compound	symmetry	functional	remark	HSE06 mean altermagnetic band splitting [eV]
Mn5H2F8	I4_1md	a study of an altermagnet's splitting in HSE06 (with r2SCAN+U's k-mesh correction)	from a coarse k-mesh	0.190
clinopyroxene FeMgSi2O6	C2/c	a test of r2SCAN+U's magnetic order (no splitting calculated)	-	0.000
WScO3	R3c	a study of an altermagnet's splitting in HSE06 (with r2SCAN+U's k-mesh correction)	-	0.025
TiNi2Mg4O8	I4/mmm	a study of an altermagnet's splitting in HSE06 (with r2SCAN+U's k-mesh correction)	from a coarse k-mesh	0.051
Fe2MnF6	P4_2/mnm	a study of an altermagnet's splitting in HSE06 (with r2SCAN+U's k-mesh correction)	from a coarse k-mesh	0.016
FePO4	Cmcm	a study of an altermagnet's splitting in HSE06 (with r2SCAN+rVV10's k-mesh correction)	from a coarse k-mesh	0.035
CuO	P42/mmc	a test of r2SCAN's magnetic order (no splitting calculated)	-	0.000
CoSbO4	P2/c	a test of r2SCAN+U's magnetic order (no splitting calculated)	-	0.000
Mn2NaSbTe	P3m1	a test of r2SCAN+rVV10's magnetic order (no splitting calculated)	-	0.000
FeMnF6	P-3	a test of r2SCAN+U's magnetic order (no splitting calculated)	-	0.000
PtNiLa2O6	P2_1/c	a test of r2SCAN+U's magnetic order (no splitting calculated)	-	0.000
FeClF2	P4_2/mnm	a study of an altermagnet's splitting in HSE06 (with r2SCAN+U's k-mesh correction)	-	0.073
CuK3F6	P2_1/c	a test of r2SCAN's magnetic order (no splitting calculated)	-	0.000
CoO	P4_2/mnm	a test of r2SCAN+U's magnetic order (no splitting calculated)	-	0.000
K4MnCl6	Im-3m	a test of r2SCAN+U+rVV10's magnetic order (no splitting calculated)	-	0.000
CuFeVO5	C2/c	a study of an altermagnet's splitting in HSE06 (with r2SCAN+rVV10's k-mesh correction)	-	0.056